Q: What does r²SCAN+rVV10 give for a (100) slab of TiW2 in Fmmm (9.5 Å thick film)?
A: The density of states within about 0.2 eV of the Fermi level is 1.068 states/eV per atom.

Q: What does rSCAN give for ordered TiSi0.5Ge0.5 in Pmn2_1?
A: The density of states within about 0.2 eV of the Fermi level is 0.286 states/eV per atom.

Task: estimate the PBEsol result for a (100) slab of Ni2RuSi6 in I4/mmm (5.8 Å thick film).
Answer: density of states within about 0.2 eV of the Fermi level 0.454 states/eV per atom

Q: What does LDA give for the (010) surface of ZrAs2 in Pnma (7.3 Å film) (remark: doubtful)?
A: The density of states within about 0.2 eV of the Fermi level is 0.312 states/eV per atom.

Task: estimate the r²SCAN result for a (001) film of Au (approx. thickness 12 Å, In instead of the outermost Au).
Answer: density of states within about 0.2 eV of the Fermi level 0.424 states/eV per atom

Task: estimate the r²SCAN+D3(BJ)-ATM result for a (010) slab of Al2Cu in Cmcm (5.8 Å thick film).
Answer: density of states within about 0.2 eV of the Fermi level 0.430 states/eV per atom

Task: estimate the WC result for a (0001) slab of CoIr2 in P-3m1 (6.4 Å thick film).
Answer: density of states within about 0.2 eV of the Fermi level 1.647 states/eV per atom, spin polarisation near the Fermi level 20.41 % and largest spin moment on one atom 1.740 μB

Q: What does WC give for Ba in Fm-3m?
A: The density of states within about 0.2 eV of the Fermi level is 1.673 states/eV per atom and the mean Fermi velocity is 2.343 10⁵ m/s.

Q: What does PBEsol give for a (010) slab of N4NbTiZr2 in C2/m (4.7 Å thick film)?
A: The density of states within about 0.2 eV of the Fermi level is 0.563 states/eV per atom.

Q: What does PBEsol give for TiNbO4 in I-4m2?
A: The density of states within about 0.2 eV of the Fermi level is 0.584 states/eV per atom, the spin polarisation near the Fermi level is 53.68 % and the largest spin moment on one atom is 0.297 μB.

Q: What does PBEsol give for MoP2 in C2/m?
A: The density of states within about 0.2 eV of the Fermi level is 0.243 states/eV per atom.

Task: estimate the PBEsol result for a (010) slab of CaSn in Cmcm (17.2 Å thick film).
Answer: density of states within about 0.2 eV of the Fermi level 0.480 states/eV per atom

Q: What does PBE give for a (010) slab of SiTi in Cmmm (6.3 Å thick film)?
A: The density of states within about 0.2 eV of the Fermi level is 0.756 states/eV per atom.

Task: estimate the PBEsol result for the (100) surface of WTiO4 in I-4m2 (5.8 Å film).
Answer: density of states within about 0.2 eV of the Fermi level 0.458 states/eV per atom

Q: What does optB88-vdW give for L12 Pt3Zn in Pm-3m?
A: The density of states within about 0.2 eV of the Fermi level is 0.901 states/eV per atom.

Task: estimate the r²SCAN result for a (100) slab of LaSi in Cmcm (11.5 Å thick film).
Answer: density of states within about 0.2 eV of the Fermi level 0.779 states/eV per atom

Task: estimate the PBEsol result for a (11-20) film of CoCu (~7 Å thick).
Answer: density of states within about 0.2 eV of the Fermi level 1.143 states/eV per atom, spin polarisation near the Fermi level -70.01 % and largest spin moment on one atom 1.846 μB

Q: What does WC give for a sheet of S8SnZr3 in P-3m1 (2L) (remark: doubtful)?
A: The density of states within about 0.2 eV of the Fermi level is 0.096 states/eV per atom.

Task: estimate the PBEsol result for a (010) slab of MoSi2Ti in P-6m2 (8.8 Å thick film).
Answer: density of states within about 0.2 eV of the Fermi level 0.831 states/eV per atom

Task: estimate the PBEsol result for a (11-20) slab of FeNi in R-3m (6.2 Å thick film).
Answer: density of states within about 0.2 eV of the Fermi level 1.087 states/eV per atom, spin polarisation near the Fermi level -59.05 % and largest spin moment on one atom 2.937 μB

Task: estimate the PBEsol result for a (10-10) slab of Al2Ru in P-3m1 (19.8 Å thick film).
Answer: density of states within about 0.2 eV of the Fermi level 0.600 states/eV per atom

Task: estimate the PBE result for the (010) surface of In2AuSb3 in Imm2 (14.0 Å film).
Answer: density of states within about 0.2 eV of the Fermi level 0.396 states/eV per atom

Task: estimate the PBEsol result for the (0001) surface of ZnAg3 in P63/mmc (9.3 Å film) (remark: doubtful).
Answer: density of states within about 0.2 eV of the Fermi level 0.306 states/eV per atom

Task: estimate the PBE result for a (100) film of Al2Cd (approx. thickness: 7 Å, orientation: {110} (parent cubic basis), substitution: Mg for outermost Cd).
Answer: density of states within about 0.2 eV of the Fermi level 0.421 states/eV per atom